Within rev-vdW-DF2//r2SCAN+rVV10, the reaction N-H* + Ru(EtCp)2 → N-Ru(EtCp)* + EtCpH (Ru(EtCp)2 = bis(ethylcyclopentadienyl)ruthenium) at a full inhibitor layer of benzotriazole (bound by benzotriazole + NH2* → C6H4N3* + NH3; 3.4 per nm²) on a-Si$_{3}$N$_{4}$ with an areal density of 4.3 per nm² for NH$_{2}$ and 4.3 per nm² for NH (1.16 nm² cell) (remark: not checked against measurements; a structure isn't fully relaxed; from a constrained structure, not a true saddle; its edge-sharing tetrahedra may be unusually reactive; one patch of a glass that a learned potential made; the slab has a lower form) is found to have an E$_{TS}$ relative to the separated reactants of 5.89 eV, an activation energy E$_{a}$ referenced to the adsorbed state of 6.52 eV and an inhibitor-induced shift in transition-state energy (inhibited minus uninhibited surface, each at its best site) of 4.27 eV.
Within r2SCAN+rVV10//rev-vdW-DF2, the reaction Mo(cyclo[CCHCHCHCH])(Cp)* → Mo(Cp)* + cyclo[CCHCHCHCH]* on Si-terminated Mo3Si(110) (remark: this method puts whole depositions too far uphill) is found to have a reaction energy for separately adsorbed reactants and products of -0.18 eV.
Within r2SCAN-D4//ωB97X-D3(BJ), gaseous Rh(OAc)2 (name: bis(acetato)rhodium) (remark: not checked against measurements; a ground state's spin is unsure) is found to have an IP_ad of 8.29 eV.
gaseous Ga(CH2SiMe3)Cl (name: chloro(trimethylsilylmethyl)gallium) was studied in ωB97M-V//ωB97X-D3(BJ) (remark: not checked against measurements), where its IP_ad equals 6.57 eV.
Within transition-state theory on r2SCAN+rVV10, the etch step (*O)(*Si)(*SiH)SiH + HCl(g) → (*O)(*SiH)SiHCl + *SiH (HCl breaking the Si-Si back bond; O inserted in one of its back bonds) on silicon (100) surface in the 2×1 reconstruction with one hydrogen atom at each end of every dimer (1.18 nm² cell) (remark: this method missed its lab check on barriers) is found to have a log₁₀[r(1 Torr, 25 °C)/s⁻¹] for reaction from the gas phase (r per free site) of -19.5, a log₁₀[r(1 Torr, 250 °C)/s⁻¹] for reaction from the gas phase (r per free site) of -9.9, a log₁₀[r(1 Torr, 600 °C)/s⁻¹] for reaction from the gas phase (r per free site) of -4.7, a log10 of the forward rate constant (s⁻¹) at 25 °C, starting from the adsorbed reactant of -12.8 and a log10 of the forward rate constant (s⁻¹) at 250 °C, starting from the adsorbed reactant of -2.3.
Antisite disorder in PtSi (Pnma) (long-range order parameter 0.76, where 1 is ordered and 0 random, atoms at rest, averaged over directions) was studied in r2SCAN + Kubo-Greenwood on PBEsol geometries (remark: not checked against measurements; the perfect host distorts too; part may come from the host's own distortion; the lattice partly rebuilt itself on relaxing; a cell changed shape, which a film might not allow), where its residual electrical resistivity equals 213 μΩ-cm.
Within r2SCAN+rVV10, Cu single atom on pristine 1T-phase TiS$_{2}$ monolayer, free-standing (where it lands, in a periodic sheet of 48 atoms) is found to have a work function on the side with the atom of 5.51 eV.
A Ga atom (neighbours O at 1.85, 1.89, 1.91 and 2.03 Å; H at 1.67 Å; nearest metal Ga at 2.79 Å; 1.67 Å from the defect) at an O vacancy holding one H (charge -1; as H on metal; the missing O was bonded to 2 In and 2 Ga; nearest metals Ga at 2.0 Å, In at 2.1 Å, In at 2.2 Å, Ga at 2.2 Å and In at 3.5 Å) in amorphous multicomponent oxide with In, Ga and Zn cations in a mole ratio of 3:2:1 was studied in HSE06 ΔSCF on r2SCAN geometries (remark: not checked against measurements; a learned potential made the glass; metals trap two of the electrons, and in HSE06 such forms are almost never as stable as charge +1; without the cell's charged background, about 0.2 eV higher per unit of positive charge), where its Ga 2p chemical shift in binding energy, referenced to the average of all Ga sites in the defect-free film equals -0.48 eV.
Within scalar-relativistic Hartree-Fock, a two-atom system of uncharged Cl and Cu in free space (lowest electronic state found, relative to the separate atoms) (remark: not checked against measurements) is found to have an energy relative to the separated atoms at R = 0.5 Å of 949.2 eV, an energy relative to the separated atoms at R = 0.6 Å of 523.7 eV, an energy relative to the separated atoms at R = 0.7 Å of 285.9 eV, an energy relative to the separated atoms at R = 0.8 Å of 163.8 eV, an energy relative to the separated atoms at R = 0.9 Å of 99.01 eV and an energy relative to the separated atoms at R = 1 Å of 62.32 eV.
A surface Hf atom (bonded to 6 O, and to 2 F of the adsorbate; 2.0 Å below the adsorbate-free surface's top heavy atom) beside the adsorbed product of the step O-MoF5* + H2O → O-MoF4(OH)* + HF (earlier: MoF6 binds at O-H and loses F as HF) on surface-hydroxylated m-HfO$_{2}$(-111) (2.3 OH_t and 2.3 OH_br per nm²) (coverage 0.76 per nm²) was studied in HSE06 ΔSCF on r2SCAN+rVV10 geometries (remark: its lab check passed, but had no case like this; the product may have lower forms; less sure for a transition metal in a compound), where its Hf 4f7/2 chemical shift referenced to the substrate's own Hf 4f7/2 line equals 0.41 eV.
H_O in the TiN(001)/m-HfO$_{2}$(010)/TiN(001) stack with 7.5 excess O per nm² (2.0 Å from the electrode's outer plane at interface 1, at a site bonded to 1 Hf + 1 Ti, 9.4×10¹³ per cm²) was studied in r²SCAN (remark: one site in one model; the defect moves or rebonds away from this site), where its defect-to-electrode electron transfer (Bader charge analysis) equals 1.56, its shortest bond length of the H atom, to O equals 1.01 Å and its net atomic charge of H from Bader analysis equals 0.64 e.
An In atom (bonded to 6 O; 2.48 Å from the defect) at interstitial H (charge +1; as a hydroxyl; nearest metals Ga at 2.4 Å, In at 2.5 Å, In at 2.7 Å, In at 2.9 Å and In at 3.0 Å) in amorphous InGaZnO4 was studied in HSE06 on r2SCAN geometries (remark: such values missed their lab check, which had only other elements; a learned potential made the glass), where its C_Q(¹¹⁵In) equals 183 MHz.
Zirconium at the magnesium position in MgO (in its lowest form at each charge) was studied in DD-r2SCAN (remark: not checked against measurements), where its ΔV$_{rel}$ (q = +2, E$_{F}$ = E$_{V}$) equals 10.3 Å3, its relaxation volume at charge +2, Fermi level at the bottom of the conduction band equals 31.1 Å3, its rate of change of the formation energy with equibiaxial tensile strain in (001), charge +2, Fermi level at the top of the valence band equals -163 meV/% and its strain coefficient of the formation energy for uniaxial stress along [110], tension positive, charge state q = +2, E$_{F}$ = VBM equals -76 meV/%.
An O atom (neighbours Ga at 1.88 Å (which has 4 O), Zn at 2.01 Å (4 O), Ga at 2.05 Å (6 O), Ga at 2.17 Å (4 O); 2.97 Å from the defect) at an O vacancy holding one H (charge 0; as H on metal; the missing O was bonded to 3 Ga and 1 Zn; nearest metals Ga at 1.6 Å, Ga at 1.9 Å, Ga at 2.3 Å, Zn at 2.7 Å and Ga at 3.4 Å) in Ga-Zn-O in the amorphous phase (Ga:Zn at. ratio 5:1) was studied in HSE06 on r2SCAN geometries (remark: not checked against measurements; a learned potential made the glass; this form is never the stable one in HSE06), where its isotropic hyperfine interaction constant of the ¹⁷O nucleus equals -34.3 MHz, its smallest-magnitude principal value of the ¹⁷O hyperfine tensor equals -26.9 MHz, its oxygen-17 principal hyperfine parameter A of intermediate magnitude equals -27.0 MHz and its largest-magnitude ¹⁷O A-tensor principal component equals -49.0 MHz.
A single vacancy in Rh (Fm-3m) was studied in PBEsol (remark: the same calculation in r2SCAN missed its lab check on diffusion in compounds, but not in pure metals), where its defect formation energy equals 2.05 eV.
Within HSE06 on r2SCAN+rVV10 geometries, GaN:Ca,Zr (4.17 and 4.17 cat%, respectively), layered hexagonal structure with the layers fixed flat (stress-free, one quasi-random Ga44Ca2Zr2N48 cell) (remark: not checked against measurements) is found to have an energy referenced to the wurtzite polymorph of 412.9 meV per formula unit.
Within rev-vdW-DF2, P atom adsorbed on the Al/Rh-terminated (110) surface of RhAl is found to have a d(P_ads–Al_surf), shortest of 2.32 Å and a d(P_ads–Rh_surf), shortest of 2.60 Å.
Within LAK on r2SCAN geometries, an In atom (bonded to 5 O; 3.68 Å from the defect) at interstitial H (charge -1; as H on metal; nearest metals Ga at 1.6 Å, Ga at 2.5 Å, Zn at 2.8 Å, Zn at 2.9 Å and Zn at 3.4 Å) in amorphous multicomponent oxide with In, Ga and Zn cations in a mole ratio of 1:3:2 (remark: such values missed their lab check, which had only other elements; a learned potential made the glass; usually not the lowest form at this charge; includes a lasting rearrangement of the glass) is found to have a C_Q(¹¹⁵In) of -315 MHz.
Within collision theory for hard spheres 5 Å across, the vapor-phase ligand metathesis of Ga(CH$_{3}$)$_{3}$ with AlI$_{3}$ giving Ga(CH$_{3}$)$_{2}$I and Al(CH$_{3}$)I$_{2}$ (remark: not checked against measurements; no saddle was found, and the real rate may be far lower) is found to have an upper-bound log₁₀[k$_{∞}$(100 °C)/(cm³ molec⁻¹ s⁻¹)] of -9.6, an upper-bound log₁₀[k$_{∞}$(200 °C)/(cm³ molec⁻¹ s⁻¹)] of -9.6, an upper-bound log₁₀[k$_{∞}$(300 °C)/(cm³ molec⁻¹ s⁻¹)] of -9.5 and an upper-bound log₁₀[k$_{∞}$(400 °C)/(cm³ molec⁻¹ s⁻¹)] of -9.5.
the asymmetric 61.9° grain boundary (1 -5 5)/(-7 -1 1) (Σ17) in fcc Au was studied in PBEsol (remark: not checked against measurements), where its grain-boundary energy γ$_{GB}$ equals 0.37 J/m².
A surface Al atom (bonded to 5 O; 1.4 Å below the adsorbate-free surface's top heavy atom) beside intact adsorbed TaCl5 on hydroxylated α-Al2O3(0001), with 15.3 bridging OH per nm² (coverage 0.73 per nm²) was studied in HSE06 ΔSCF on r2SCAN+rVV10 geometries (remark: its lab check passed, but had no case like this; a bond of the surface opens), where its Al 2p3/2 chemical shift referenced to the substrate's own Al 2p3/2 line equals 0.48 eV.
adsorbed WF$_{6}$ on a hydroxylated rutile SnO$_{2}$(110) slab with 4.7 terminal OH and 4.7 bridging OH per square nanometre (coverage 0.78 per nm², intact) was studied in r2SCAN+rVV10, where its adsorbate net charge from Bader analysis equals -0.25 e and its vacuum energy level shift on adsorption equals 0.82 eV.
the gas-phase ion-pair formation e⁻ + FCO → CF⁺ + O⁻ + e⁻ was studied in ωB97M-V//ωB97X-D3(BJ) (remark: not checked against measurements), where its thermochemical threshold at 0 K equals 14.49 eV.
Within LAK on r2SCAN geometries, a Zn atom (bonded to 4 O; 2.23 Å from the defect) at an O vacancy (charge +2; the missing O was bonded to 1 In and 3 Zn; nearest metals Zn at 2.0 Å, Zn at 2.2 Å, In at 2.4 Å, Zn at 2.7 Å and Zn at 3.3 Å) in In-Zn-O in the amorphous phase (In:Zn at. ratio 1:2) (remark: such values missed their lab check; a learned potential made the glass; includes a lasting rearrangement of the glass) is found to have a ⁶⁷Zn C_Q of 30.5 MHz.